DFT results

We ran HSE06 at r2SCAN's lattice on the Hf–H complex (Hf(La)–H(i)) in hexagonal lanthanum oxide (charge +2, C1 symmetry) and found that its length of the defect's H-O bond is 0.984 angstrom and its d(H···O) from the defect H to the closest acceptor it faces is 1.671 angstrom. We ran PBEsol at r2SCAN's lattice on Mg on Ti's site next to interstitial H in rutile TiO2 [P42/mnm] (charge -1, C1 symmetry) (remark: the perfect host has unstable modes in r2SCAN) and found that its length of the defect's H-O bond is 0.993 angstrom and its d(H···O) from the defect H to the closest acceptor it faces is 2.029 angstrom. When Mg on Hf's site next to interstitial H in HfO2 [Pca21] (charge -1, C1 symmetry) is calculated with HSE06 at r2SCAN's lattice, the length of the defect's H-O bond is 0.966 angstrom and the d(H···O) from the defect H to the closest acceptor it faces is 2.066 angstrom.